First-principles data

[rev-vdW-DF2] r-BN, sheet, thickness of 2 layers: conduction-band effective mass = 0.94 m_e
[r2SCAN] IrTaO4 in Pmn21, La_Ta defect, 1 out of 4: energy of substitution = -1.72 eV
[PET-OMAD-S (machine-learned potential)] Ge: incompressibility = 63 GPa [experiment: bulk modulus = 77 GPa (diamond structure, single crystal)]
[SevenNet-l3i5 (machine-learned potential)] Ga4InAs5 (100) in Imm2, film thickness 6.2 Å: specific surface energy = 0.54 J/m2
[revPBE] ZrHfTi2O8 in P-1 (remark: doubtful: it includes the strain energy of another functional's geometry): E_mix (ref. ZrTi3O8 and ZrHf3O8, both C2/m) = 6.226 meV/atom
[PBE] TiPbSb2 in R3m, Ti_Pb^{×} defect, 28 atoms per supercell: net spin magnetization integrated over the cell = 2 μB, largest local magnetic moment (spin contribution) = 0.585 μB
[PBEsol] WC-type MoN (11-20) in P-6m2, film thickness 4.3 Å: work function Φ = 4.17 eV [experiment: MoN (phase not stated): work function = 5.33 eV (capacitor top electrode material)]
[MEAM (force field)] FePt in R-3m, (11-20) surface, 6.7 Å film: specific surface energy = 2.60 J/m2